Pt2PdNi3 (space group #156) | r2SCAN | S-wave velocity of the polycrystalline material 2.501 km s⁻¹ | θD from elastic constants 352.0 K
Cd3SbBr3 (space group #6) | r2SCAN | S-wave velocity of the polycrystalline material 1.110 km s⁻¹ | θD from elastic constants 111.3 K
ordered Zr2Al0.5In0.5 (space group #8) | PET-OMat-S (machine-learned potential) | S-wave velocity of the polycrystalline material 2.772 km s⁻¹ | θD from elastic constants 330.4 K
Na2MgZrSeS3 (space group C2/m), C2/m order with 50% unlike pairs | PET-OMAD-S (machine-learned potential) | S-wave velocity of the polycrystalline material 2.955 km s⁻¹ | θD from elastic constants 356.6 K
BeHgPbSe4 (space group #39) | MACE-MPA-0 (machine-learned potential) | S-wave velocity of the polycrystalline material 1.197 km s⁻¹ | θD from elastic constants 130.9 K
ordered HfSn0.5Ge0.5O4 (space group #65), on the lattice of Hf2TiGeO8 | PBEsol | S-wave velocity of the polycrystalline material 3.492 km s⁻¹ | θD from elastic constants 521.9 K
Cu3ClI2 (space group #44) | r2SCAN | S-wave velocity of the polycrystalline material 1.653 km s⁻¹ | θD from elastic constants 190.8 K
BiCN2F (space group Cmcm) | r2SCAN | S-wave velocity of the polycrystalline material 2.443 km s⁻¹ | θD from elastic constants 345.6 K
Ni2CuSn (space group #123), on the lattice of Pd2CuSn | r2SCAN | S-wave velocity of the polycrystalline material 2.047 km s⁻¹ | θD from elastic constants 272.9 K
MnFe2MgN (space group #123) | LDA (remark: doubtful) | S-wave velocity of the polycrystalline material 4.495 km s⁻¹ | θD from elastic constants 685.4 K
SrMgS2 (space group #59) | PBEsol | S-wave velocity of the polycrystalline material 3.014 km s⁻¹ | θD from elastic constants 352.7 K
VCo2Sn (space group #225) | HSE12s (remark: doubtful: the cell isn't fully relaxed) | S-wave velocity of the polycrystalline material 3.014 km s⁻¹ | θD from elastic constants 393.7 K
RbKZnTe (space group #216) | PBEsol (remark: doubtful) | S-wave velocity of the polycrystalline material 1.433 km s⁻¹ | θD from elastic constants 144.3 K
Li2TlGaSe4 (space group Aem2) | PET-OMAD-S (machine-learned potential) | S-wave velocity of the polycrystalline material 1.653 km s⁻¹ | θD from elastic constants 188.3 K
Sr2NiO3F (space group P4/nmm) | PBEsol | S-wave velocity of the polycrystalline material 3.145 km s⁻¹ | θD from elastic constants 444.2 K
Zr3IrCoNiAl3 (space group #190) | SevenNet-0 (machine-learned potential) | S-wave velocity of the polycrystalline material 1.703 km s⁻¹ | θD from elastic constants 225.8 K
Zr2CoNiPb2 (space group #115) | PBEsol | S-wave velocity of the polycrystalline material 2.219 km s⁻¹ | θD from elastic constants 275.0 K
LiYbTe2 (space group #74) | PBEsol | S-wave velocity of the polycrystalline material 2.019 km s⁻¹ | θD from elastic constants 223.4 K
MgMnRu2 (space group #166) | r2SCAN | S-wave velocity of the polycrystalline material 2.888 km s⁻¹ | θD from elastic constants 401.1 K
CoNiAlSi2 (space group #6) | SevenNet-0 (machine-learned potential) | S-wave velocity of the polycrystalline material 2.493 km s⁻¹ | θD from elastic constants 359.5 K
VCr (space group #74) | HSE06 | S-wave velocity of the polycrystalline material 3.597 km s⁻¹ | θD from elastic constants 525.0 K
MnCo2PtNi4 (space group #123) | r2SCAN | S-wave velocity of the polycrystalline material 2.619 km s⁻¹ | θD from elastic constants 385.7 K
MgHgTe2 (space group C2/c) | r2SCAN | S-wave velocity of the polycrystalline material 1.329 km s⁻¹ | θD from elastic constants 137.0 K
Ir2Si (space group Fm-3m) | PBEsol | S-wave velocity of the polycrystalline material 2.164 km s⁻¹ | θD from elastic constants 297.2 K
CdAuF5 (space group #2), on the lattice of CaAuF5 | r2SCAN | S-wave velocity of the polycrystalline material 1.500 km s⁻¹ | θD from elastic constants 193.0 K
Fe2CrCSn (space group #123) | rVV10 (remark: doubtful) | S-wave velocity of the polycrystalline material 3.360 km s⁻¹ | θD from elastic constants 485.7 K
TaV3O8 (space group #148), on the lattice of TaIr3O8 | PBEsol | S-wave velocity of the polycrystalline material 3.558 km s⁻¹ | θD from elastic constants 554.0 K
MgAl2Se2S2 (space group #5) | PBEsol | S-wave velocity of the polycrystalline material 2.493 km s⁻¹ | θD from elastic constants 291.3 K
TaW2Mo5 (space group P42/mmc) | PET-OMat-S (machine-learned potential) | S-wave velocity of the polycrystalline material 2.952 km s⁻¹ | θD from elastic constants 388.6 K
SiGe2 (space group #20) | PBEsol | S-wave velocity of the polycrystalline material 3.233 km s⁻¹ | θD from elastic constants 394.4 K
Ag3ClI2 (space group #44) | r2SCAN | S-wave velocity of the polycrystalline material 0.851 km s⁻¹ | θD from elastic constants 90.54 K
TiIr2 (space group Fd-3m) | r2SCAN | S-wave velocity of the polycrystalline material 2.905 km s⁻¹ | θD from elastic constants 385.2 K